Computed values

At the DFT (PBEsol) level, a neutral vacancy on the oxygen sublattice (VO) (site 5 of 5) in Cd₂SiMoO₇ [#8] (33 atoms/cell) shows a largest atomic shift in the host crystal of 0.374 angstrom.
According to DFT (PBEsol), a neutral gallium interstitial (Gaᵢ) in AlGa₅P₆ [#6] (24 atoms/cell) has a largest atomic shift in the host crystal of 0.178 angstrom.
At the DFT (PBEsol) level, neutral hydrogen at an interstitial site (Hᵢ) in NbO₂ [#88] (24 atoms/cell) shows a largest atomic shift in the host crystal of 0.359 angstrom.
According to DFT (PBEsol), a neutral vacancy on the silicon sublattice (VSi) (site 3 of 8) in GeSi₈C₃ [#156] (36 atoms/cell) has a largest atomic shift in the host crystal of 0.477 angstrom.